compound	space group	case	theory	result
ZrSnSe4	P2/m	sheet, 2 layers	r²SCAN+D3(BJ)	DOS within ~0.2 eV of E$_{F}$ 0.165 states/eV per atom
Nb5MoPt2	P-4m2	-	r2SCAN	volume 17.0 A^3/atom
orthorhombic Pb3 S4 Sn1	Cmmm	point defect Al$_\text{Pb}$ (site 2 of 2), on 1 of 12 sublattice sites	PBEsol	unit-cell parameter a 8.300 Å; unit cell dimension b 11.73 Å; cell length c 4.113 Å; mean dopant–neighbour distance over the 6 closest atoms 2.593 Å; relative change in volume per atom -0.639 %
monoclinic Al3 In3 P5 Sb1	Pm	point defect Cd$_\text{In}$ (next to 3 P and 1 Sb), on 1 of 6 sublattice sites	r2SCAN	substitution energy E$_{sub}$ 0.64 eV
orthorhombic Hf1 O8 Si1 Ti2 (010)	Cmm2	9.7 Å thick film	PBEsol	E$_{vac}$ − E$_{CBM}$ 5.86 eV
tetragonal Fe2 Mn1 N1 Zn1	P4/mmm	-	LDA	total magnetic moment per atom 0.84 Bohr magnetons per atom
InVO$_{4}$-V	-	-	TPSS	theoretical largest spacing between adjacent energy levels near the Fermi level 1.768 eV; theoretical energy of the lowest unoccupied state relative to the highest occupied state 1.768 eV
rhombohedral Ca1 Cl1 S1 Tl1	R3m	2D sheet, 1-layer	HSE06	average electron effective mass 0.88 m0
Ca3Pd4Bi2	C2/m	(001) surface, 8.9 Å film	PET-OMat-S (machine-learned potential)	surface energy per unit area 0.67 J m-2
tetragonal Ca2 P3 Pt7 Sc1	I-4m2	neutral point defect V$_\text{Pt}$ (site 3 of 4), 26-atom supercell	r2SCAN	maximum atomic displacement in the host lattice 0.090 Å
monoclinic Cl4 Mg1 Tl2 (001)	C2/m	15.1 Å thick film	HISS	E$_{vac}$ − E$_{CBM}$ 2.38 eV
tetragonal Ga1 Mg1 Pt2	I4/mmm	point defect Zn$_\text{Mg}$, on 1 of 8 sublattice sites	HSE06	substitution energy E$_{sub}$ 0.68 eV
tetragonal Hf4 Rh3 Zn1 (100)	I4/mmm	11.6 Å thick film	r2SCAN	DOS within ~0.2 eV of E$_{F}$ 0.586 states/eV per atom
Hf3ZrS2Se6	Cm	-	HSE06+D3(BJ)	theoretical largest spacing between adjacent energy levels near the Fermi level 1.180 eV; theoretical energy of the lowest unoccupied state relative to the highest occupied state 1.180 eV
trigonal Al3 As1 Ga3 N5	P3m1	neutral point defect F$_\text{i}$, 48-atom supercell	rev-vdW-DF2	DOS within ~0.4 eV of E$_{F}$ 0.076 states/eV per atom
tetragonal Ge1 Hf1 Ti1	I4/mmm	-	PBEsol	c$_{33}$ 297.0 GPa; c$_{44}$ 91.01 GPa; VRH Poisson's ratio 0.287